- YAlO3 (space group P2_1/m): GGA-PBEsol G_Hill 60.53 GPa, modulus of elasticity (Hill average) 159.3 GPa, Voigt-Reuss-Hill Poisson ratio ν_VRH 0.316, longitudinal wave velocity of the polycrystalline aggregate 7.417 km/s, polycrystalline shear wave velocity 3.849 km/s [experimental value: YAlO3 (perovskite structure, Pnma): longitudinal speed of sound = 8.12 km/s (polycrystal), transverse speed of sound = 4.57 km/s (polycrystal)]
- TiAuAl (space group Immm): vdW-DF-cx average DOS within approximately ±0.2 eV of the Fermi level 0.876 states/eV per atom